DFT results

Q: What does r²SCAN+rVV10 give for a gain peak (mostly the antisymmetric deformation of CH3 bonded to Si) in the infrared difference spectrum (after less before, reacting groups only, field normal to the surface, 20 cm-1 line width) of the step O-H* + SiMe3(OEt) → O-SiMe2(OEt)* + CH4 on α-cristobalite SiO2(101) surface with 4.9 single silanol groups per nm² (1.6 nm² supercell) (remark: such values missed their lab check in r2SCAN+rVV10; the product may have lower forms)?
A: The harmonic wavenumber is 1446 cm⁻¹.